DFT results

formula  symmetry  case  functional  remark  result
Sc2SbSe  Pnma  (100) surface, 16.9 Å film  DFT (r2SCAN)  -  average nearest-neighbor distance 2.697 Å; film thickness (nucleus to nucleus) 16.10 Å; shortest interatomic contact 2.518 Å
BaPdIn  P2₁3  (110) face, 10.1 Å film  DFT (r2SCAN)  -  average nearest-neighbor distance 2.807 Å; film thickness (nucleus to nucleus) 8.880 Å; shortest interatomic contact 2.602 Å
Mg3VRh4  R-3m  Fe substituting for Rh (next to 7 Mg, 6 Rh and 1 V), 1 in 16  DFT (r2SCAN)  -  average DOS within approximately ±0.4 eV of the Fermi level 0.466 states/eV per atom
TiWCo₃Al₃  P4̄m2  Ni on the Co site (next to 4 Al, 4 Co and 4 W), 1 in 12  DFT-PBEsol  doubtful: the cells may be in different spin or electronic states, so their differences needn't come from the stated change  average DOS within approximately ±0.4 eV of the Fermi level 0.931 states/eV per atom; spin polarization P close to the Fermi level 0.42 %; net spin magnetization integrated over the cell 1.667 Bohr magnetons; maximum local spin moment 0.934 Bohr magnetons
TiAu₃Zn₂  P4/mmm  Mg on the Zn site, 1 in 8  DFT-PBEsol  -  substitution energy -0.68 eV
Ni₆InSn  P6̄m2  Au on the Ni site (site 2 of 2), 1 in 18  DFT-PBEsol  -  substitution energy 0.34 eV
La2IrRhP2O2  P-4m2  In substituting for Rh, 1 in 4  SOGGA11  doubtful: it includes the strain energy of another functional's geometry  substitution energy 2.93 eV
CaYNi₂As₂  P6₃/mmc  Cu on the Ni site, 1 in 12  DFT-PBEsol  -  substitution energy 0.23 eV